Calculated properties

When near-interfacial V_O in an amorphous SiO2/InGaZnO4 bilayer, both layers amorphous (5.6 Å into the amorphous SiO2 from interface 2, at a site bonded to 2 Si) is calculated with HISS (remark: one site in one model; one charge is only metastable; not converged with the cell's size; the same calculation in HSE06 missed its lab check), the ε(+2/+1) − E_VBM, a-InGaZnO4 is 4.75 eV.

When a Ga vacancy with added H near the interface of amorphous Al2O3 on amorphous InGaZnO4 (2.2 Å into the amorphous InGaZnO4 from interface 1) is calculated with HISS (remark: one site in one model; a metastable level in HSE06; the passivant doesn't stay bonded at the defect; includes a wider rearrangement of the stack; an unsure charge correction; its depth differs with its charge; the same calculation in HSE06 missed its lab check), the ε(+4/+3) − E_VBM, a-InGaZnO4 is 2.49 eV and the ε(-1/-2) − E_VBM, a-InGaZnO4 is 1.88 eV.

When O vacancy with added H near the amorphous HfO2/amorphous InGaZnO4 interface (1.0 Å into the amorphous InGaZnO4 from interface 1) is calculated with HISS (remark: one site in one model; one charge is only metastable; the passivant doesn't stay bonded at the defect; includes a wider rearrangement of the stack; its depth differs with its charge; the same calculation in HSE06 missed its lab check), the ε(+1/0) − E_VBM, a-InGaZnO4 is 5.02 eV.